Calculated properties

DFT-r2SCAN run on SnSi₅C₆ (space group #8), neutral C-on-Si antisite (site 5 of 5), simulation box of 24 atoms finished: mean radial displacement of the defect's first coordination shell (positive outward) = -0.177 Å, maximum host-atom displacement = 0.210 Å
DFT-PBEsol run on Pt₄YLaSi₄ (space group #65), neutral vacant Pt site (site 1 of 2), simulation box of 30 atoms finished: mean radial displacement of the defect's first coordination shell (positive outward) = -0.187 Å, maximum host-atom displacement = 0.228 Å
DFT-PBEsol run on Ir2PtPdSi4 (space group Pm), neutral Pt-on-Pd antisite, 32-atom cell finished: mean radial displacement of the defect's first coordination shell (positive outward) = 0.007 Å, maximum host-atom displacement = 0.026 Å
DFT-PBE run on ordered Hf₀.₂Zr₀.₈N (space group #166), neutral vacant Zr site (site 1 of 2), simulation box of 30 atoms finished: mean radial displacement of the defect's first coordination shell (positive outward) = 0.089 Å, maximum host-atom displacement = 0.099 Å
DFT-PBEsol run on willemite-II Si₃N₄ (space group #220), neutral vacant Si site, simulation box of 28 atoms finished: mean radial displacement of the defect's first coordination shell (positive outward) = 0.123 Å, maximum host-atom displacement = 0.161 Å
DFT-PBEsol run on Nb₃CP₂ (space group #155), neutral C-on-P antisite, simulation box of 24 atoms finished: mean radial displacement of the defect's first coordination shell (positive outward) = -0.140 Å, maximum host-atom displacement = 0.210 Å
DFT-PBEsol run on Ag₃Ca₃P₂As (space group #157), neutral vacant Ag site, simulation box of 27 atoms finished: mean radial displacement of the defect's first coordination shell (positive outward) = -0.021 Å, maximum host-atom displacement = 0.161 Å
DFT-PBEsol run on ordered In₀.₅Al₀.₅P₀.₅Sb₀.₅ (space group #156), neutral Al-on-In antisite, simulation box of 36 atoms finished: mean radial displacement of the defect's first coordination shell (positive outward) = -0.134 Å, maximum host-atom displacement = 0.142 Å
DFT-PBEsol run on GeSiN₂O (space group #8), neutral vacant Ge site, -2.25% biaxial strain in the (100) plane of the ordered structure, 30-atom supercell finished: mean radial displacement of the defect's first coordination shell (positive outward) = 0.090 Å, maximum host-atom displacement = 0.428 Å
DFT-r2SCAN run on SnTiCd₂O₆ (space group #146), neutral vacant Ti site, simulation box of 40 atoms finished: mean radial displacement of the defect's first coordination shell (positive outward) = 0.249 Å, maximum host-atom displacement = 0.296 Å
DFT-PBEsol run on NbTaTiC₃ (space group #156), neutral Ti-on-Nb antisite, simulation box of 24 atoms finished: mean radial displacement of the defect's first coordination shell (positive outward) = -0.021 Å, maximum host-atom displacement = 0.023 Å
DFT-PBEsol run on Ge3Si2 (space group R-3m), neutral Ge vacancy (next to 4 Si), 30-atom cell finished: mean radial displacement of the defect's first coordination shell (positive outward) = -0.371 Å, maximum host-atom displacement = 0.664 Å
DFT-PBE run on NbTiO₄ (space group #119), neutral vacant Ti site, simulation box of 30 atoms finished: mean radial displacement of the defect's first coordination shell (positive outward) = 0.182 Å, maximum host-atom displacement = 0.202 Å
DFT-PBEsol run on PbSn₃Se₄ (space group #221), neutral Pb-on-Se antisite (next to 6 Sn), simulation box of 32 atoms finished: mean radial displacement of the defect's first coordination shell (positive outward) = 0.072 Å, maximum host-atom displacement = 0.072 Å
PBE+D3(BJ) run on ordered GaSe₀.₅S₀.₅ (space group #156), neutral Ga-on-Se antisite (site 4 of 4), simulation box of 48 atoms finished: mean radial displacement of the defect's first coordination shell (positive outward) = 0.277 Å, maximum host-atom displacement = 0.663 Å
DFT-PBEsol run on Al2PAs (space group P-4m2), neutral P vacancy, 64-atom cell finished: mean radial displacement of the defect's first coordination shell (positive outward) = -0.224 Å, maximum host-atom displacement = 0.246 Å